DFT results

The (001) surface of CaCuP2O7 in P21/c (ending in half a plane of O over P, O, O, half a plane of O and Cu, from the bulk band edges) was studied in r²SCAN, where its ionization potential (IP) equals 9.56 eV. Within HSE06, the (1 0 1̄) surface of CaY₂Te₂Se₂ in P2/m (a half-occupied layer of YSe₂ termination above Te, from the bulk band edges) is found to have an ionization potential (IP) of 6.11 eV. The (0 1 1̄) surface of Pd(AsF₆)₂ in P1̄ (F termination above F and F, from the bulk band edges) was studied in HSE06, where its ionization potential (IP) equals 11.37 eV. The (101̄3) surface of Ba₃(BO₃)As in P6₃/mmc (a half-occupied layer of As termination above BaO₃, from the bulk band edges) was studied in r²SCAN, where its ionization potential (IP) equals 3.26 eV. The (1 0 1̄) surface of Sr₂SiS₄ in P2₁/m (Sr termination above S, from the bulk band edges) was studied in HSE06, where its ionization potential (IP) equals 5.06 eV. The (2 0 1̄) surface of Bi₃InSn₂Se₈ in C2/m (a half-occupied layer of Bi termination above Sn, from the bulk band edges) was studied in HSE06, where its ionization potential (IP) equals 4.78 eV. The (001) surface of Sr2MgMoO6 in I4/m (ending in Sr2O2 over MgMoO4, from the bulk band edges) was studied in HSE06, where its ionization potential (IP) equals 5.38 eV. As measured, TiO2 (anatase, I41/amd) has an ionisation energy of 7.3 eV (valence band maximum relative to vacuum). The (0 1 0) surface of brookite (TiO₂) (O termination above Ti, from the bulk band edges) was studied in HSE06, where its ionization potential (IP) equals 8.75 eV. The (1 1 0) surface of CaTiGeO₅ in C2/c (O termination above CaGeO, from the bulk band edges) was studied in HSE06, where its ionization potential (IP) equals 8.70 eV. Within HSE06, the (0 0 1) surface of LiSr₃IrO₆ in C2/c (O termination above LiSr, from the bulk band edges) is found to have an ionization potential (IP) of 4.76 eV. Within r²SCAN, the (1 0 0) surface of Sr₂PtIrO₆ in C2/m (Sr termination above O, from the bulk band edges) is found to have an ionization potential (IP) of 1.89 eV. The (1 0 0) surface of tetragonal Lu₂Ge₂O₇ (O termination above O, O and LuGeO, from the bulk band edges) was studied in HSE06, where its ionization potential (IP) equals 9.65 eV. Within r²SCAN+U, the (1 0 0) surface of Co₂Mn₃O₈ in Pmn2₁ (Mn (out of MnO) termination above O (out of MnO) and O, from the bulk band edges) is found to have an ionization potential (IP) of 5.76 eV. The (100) surface of PbCl2-type BaBrCl in Pnma (ending in Cl over Br, from the bulk band edges) was studied in HSE06, where its ionization potential (IP) equals 8.50 eV. Within HSE06, the (110) surface of Tm2O3 in Ia-3 (ending in Tm over 3 O, from the bulk band edges) (remark: 4f levels left out) is found to have an ionization potential (IP) of 5.94 eV. The (10-1) surface of C22H34Co2N2O20 in P-1 (ending in H over CO and O, from the bulk band edges) was studied in r²SCAN+rVV10, where its ionization potential (IP) equals 4.87 eV. The (001) surface of MgGa2V3O8 in C2/m (ending in half a plane of Mg over Ga, from the bulk band edges) was studied in r²SCAN, where its ionization potential (IP) equals 3.71 eV. Within HSE06, the (0 0 1) surface of Sr₃Ti₂O₅F₄ in I4/mmm (F termination above Sr, from the bulk band edges) is found to have an ionization potential (IP) of 6.42 eV. Within HSE06, the (101̄0) surface of rhombohedral CsGeCl₃ (2 Cl termination above CsGe, from the bulk band edges) is found to have an ionization potential (IP) of 5.19 eV. Within r²SCAN, the (001) surface of Ge5Si11 in Cm (ending in Si over Si, Ge, Si, Si, Si, Si, Si and Si, from the bulk band edges) is found to have an ionization potential (IP) of 4.83 eV. The (101̄4) surface of GaMoF₆ in R3̄ (F termination above F and GaMoF₂, from the bulk band edges) was studied in r²SCAN+U, where its ionization potential (IP) equals 8.32 eV. Within HSE06, the (1 0 0) surface of Rb₃PO₄ in Pnma (O termination above 2 Rb, from the bulk band edges) is found to have an ionization potential (IP) of 5.89 eV. Within HSE06, the (001) surface of Sr4Hf3SnO12 in P-1 (ending in Sr2O2 over 2 O and 2 Hf, from the bulk band edges) is found to have an ionization potential (IP) of 5.08 eV. Within HSE06, the (1 0 1) surface of CaWO₄ in I4₁/a (O termination above O, W and O, from the bulk band edges) is found to have an ionization potential (IP) of 10.43 eV. Within HSE06, the (1 0 3) surface of stannite-type Cu₂MnSnSe₄ (a half-occupied layer of Cu termination above Se and Sn, from the bulk band edges) is found to have an ionization potential (IP) of 5.61 eV. The (1 0 3) surface of Ba₂YFe₃O₈ in P4/mmm (a half-occupied layer of O termination above O and O, from the bulk band edges) was studied in HSE06, where its ionization potential (IP) equals 5.33 eV. The (0 0 1) surface of CrPS₄ in C2/m (2 S termination above S, from the bulk band edges) was studied in r²SCAN+rVV10, where its ionization potential (IP) equals 6.17 eV. Within HSE06, the (0 1 0) surface of Cs₃HgCl₅ in Pnma (Cs termination above Cl, from the bulk band edges) is found to have an ionization potential (IP) of 5.79 eV. The (1 0 0) surface of rutile MnF₂ in P4₂/mnm (F termination above Mn, from the bulk band edges) was studied in r²SCAN+U, where its ionization potential (IP) equals 7.04 eV. Within HSE06, the (10-10) surface of MnSnVF6 in P-31c (ending in Mn (out of MnV) over half a plane of F, half a plane of F, V (out of MnV) and Sn2F4, from the bulk band edges) is found to have an ionization potential (IP) of 4.98 eV. Within HSE06, the (10-1) surface of NiP4O11 in P21/c (ending in half a plane of O over half a plane of O, PO, P, PO, half a plane of O, 2 O, half a plane of O, 2 O, O, P, Ni, Ni, P, O, 2 O, 2 O, 2 O, 2 O, PO, P, PO, PO, P, PO, 2 O, 2 O, 2 O and 2 O, from the bulk band edges) is found to have an ionization potential (IP) of 9.85 eV. The (0 1 0) surface of Ga₂SnSe₄ in Cccm (a half-occupied layer of Sn termination above Se, from the bulk band edges) was studied in r²SCAN+rVV10, where its ionization potential (IP) equals 5.22 eV.